Computed values

Task: estimate the r2SCAN molecular dynamics result for one impact of a neutral 15 eV Ar atom on initially bare Cu(111) after adding 9.1 Cl per nm² (normal incidence, aimed at a point 0.1 Å from the middle of the widest gap between the top atoms, trajectory passing 0.09 Å from a Cu atom 0.5 Å below the top and 1.39 Å from a Cu atom 2.5 Å below the top, slab at 0 K, depth measured down from the host's highest atom, negative above it) (remark: one trajectory, not a mean).
Answer: projectile kinetic energy at 79.6 fs 2.43 eV, projectile kinetic energy at 98.3 fs 2.58 eV, projectile kinetic energy at 116.6 fs 2.64 eV and projectile kinetic energy at 134.8 fs 2.64 eV

Task: estimate the rev-vdW-DF2 result for cyclo[C(CH2CH3)CH2CH2CH2CH2]* → cyclo[C(CH2CH3)CH2CH2CH2CH]* + H* on Al/Ru-terminated RuAl(110).
Answer: TS C···H distance (bond cleavage) 1.40 Å, TS imaginary mode frequency with a frozen slab (absolute value) 500 1/cm and net Bader charge of the adsorbate at the transition state -0.23 e

Q: What does r2SCAN+rVV10 give for an orthorhombic (Pca2_1) Hf0.5Zr0.5O2(001) ferroelectric capacitor with Mo(110) electrodes at zero bias (8 cation planes thick, ordered alloy, bcc Mo strained to fit the film, abrupt single-domain model, polarization counted from cubic fluorite, with V in place of all the outermost cations and 1/2 O added for each outermost cation at its top interface, polarized away from the top interface, planes counted from the interface that the polarization points away from) (remark: not checked against measurements)?
A: The layer-resolved density of states at E_F for cation layer 1 is 2.2 per eV per cation, the layer-resolved density of states at E_F for cation layer 2 is 0.046 per eV per cation, the layer-resolved density of states at E_F for cation layer 3 is 0.0023 per eV per cation, the layer-resolved density of states at E_F for cation layer 4 is 0.00012 per eV per cation, the layer-resolved density of states at E_F for cation layer 5 is 5.3e-05 per eV per cation and the layer-resolved density of states at E_F for cation layer 6 is 0.00059 per eV per cation.

Task: estimate the HSE06 ΔSCF on r2SCAN+rVV10 geometries result for a C atom (in C4H11N; bonded to 3 H and C; one of 3 alike) of reacted tBuNH2 (bonded to the surface, from which Cl came loose) on chlorine-passivated Si(100)-2×1 surface with a single Cl on every dimer atom (surface concentration Γ = 0.85 nm⁻²) (remark: not checked against measurements; other products may be lower).
Answer: core-level C 1s binding-energy shift (relative to C bonded to 3 H and C in gaseous tBuNH2) 0.00 eV

Task: estimate the PBEsol on HSE06 geometries result for an Au dopant on an Al site in α-aluminum(III) oxide (R-3c, rhombohedral) (charge 0, spin 1, about C3 symmetry, nucleus: Al with 6 O at 1.84 to 1.97 Å, 2.85 Å from the atom with the most spin, mean of 3 alike) (remark: the isotropic part lacks core polarization).
Answer: ²⁷Al Fermi contact coupling A_iso -4.00 MHz and axial part b of the aluminum-27 hyperfine interaction (A∥ = A_iso + 2b) 0.47 MHz

Task: estimate the r²SCAN result for diffusion of Ga-site Sc via Ga vacancies in zinc-blende gallium monophosphide (path: the lowest for long-range travel, charge -3) (remark: a rival form or path lies close; not checked against measurements).
Answer: pressure derivative of the migration barrier, dE_m/dP -1.1 Å³, dE_m/dε for in-plane biaxial strain, (001) plane (ε > 0 in tension, min. over orientations) -42 meV/%, strain derivative of the migration barrier for biaxial strain in the (001) plane (tensile positive), maximum over orientations 84 meV/%, smallest signed change in migration barrier per unit tensile strain over all orientations, uniaxial stress along [110] -30 meV/% and maximum strain derivative of the migration barrier over orientations, uniaxial stress along [110] (tensile strain positive) 78 meV/%

Q: What does RPBE//rev-vdW-DF2 give for HfCl4(g) + 3 SiH4(g) → HfSi(s) + 2 SiCl2(g) + 6 H2(g) (remark: this method missed its lab check, putting depositions too far uphill)?
A: The electronic contribution to the reaction energy is 3.81 eV, the Gibbs free energy change at 200 °C for gaseous reactants and products each at 1 bar is 1.31 eV, the Gibbs free energy change at 300 °C for gaseous reactants and products each at 1 bar is 0.84 eV and the Gibbs free energy change at 400 °C for gaseous reactants and products each at 1 bar is 0.36 eV.

Task: estimate the r2SCAN+rVV10 result for an F atom (bonded to W, and to Ta of the surface; F-W 2.02 Å, F-surface Ta 2.33 Å) of intact adsorbed WF6 on bare cubic TaN(100), distorted (coverage 0.65 per nm²) (remark: the thin slab distorts; the surface is metastable, as it has a lower form; a lower magnetic state wasn't used; a bond of the surface opens).
Answer: vertical distance above the highest heavy atom of the adsorbate-free surface 2.0 Å

Task: estimate the rev-vdW-DF2 result for the band of the symmetric B-Cl stretch of Cl bonded to B (mixed with the skeletal bend at B bonded to two Cl and O; motion of the slab's own bonds; one mode per cell) at the reacting site after the step O-H* + BCl3 → O-BCl2* + HCl on α-cristobalite SiO2(101) with 4.9 single silanols per nm² (1.6 nm² cell) (remark: not checked against measurements; the product may have lower forms; less sure, as it couples to atoms that were held).
Answer: per-cell infrared absorption intensity for light polarized normal to the surface 35 km/mol

Task: estimate the RPBE//rev-vdW-DF2 result for the reaction N2H4* → 2 NH2* on Ru(10-15) precovered with 1.2 dmpd per nm² (1.69 nm² cell, dmpd: 2,4-dimethylpentadienyl) (remark: the clean surface's cell may differ in width).
Answer: change in transition-state energy from the clean surface, with both energies relative to the gas 0.51 eV

Task: estimate the G0W0@ωB97X-D3(BJ)//ωB97X-D3(BJ) result for gaseous Se(SiH3)Cl (name: chloro(silyl)selenium).
Answer: negative of the energy of occupied level 1 relative to vacuum, counted from the highest, degenerate levels grouped 9.3 eV, negative of the energy of occupied level 2 relative to vacuum, counted from the highest, degenerate levels grouped 10.9 eV, negative of the energy of occupied level 3 relative to vacuum, counted from the highest, degenerate levels grouped 12.5 eV, negative of the energy of occupied level 4 relative to vacuum, counted from the highest, degenerate levels grouped 12.8 eV, negative of the energy of occupied level 5 relative to vacuum, counted from the highest, degenerate levels grouped 13.3 eV and negative of the energy of occupied level 6 relative to vacuum, counted from the highest, degenerate levels grouped 13.5 eV

Task: estimate the ωB97M-V/C-PCM//B3LYP-D4 result for HO2⁻-mediated Si–H bond oxidation of the Si model cluster SiH(SiH3)2–H in water (multi-step oxidation in 1 M etchant, no added explicit water molecules) (remark: this method missed its lab check; probably too high, as this functional overestimates saddles with a long O-O bond; with so few waters the barrier may be far off).
Answer: largest free energy barrier at 25 °C measured from the reactants or any preceding minimum 65.2 kJ mol⁻¹ and log10 of the per-bond transition state theory rate in s⁻¹ at 25 °C in 1 M etchant 1.4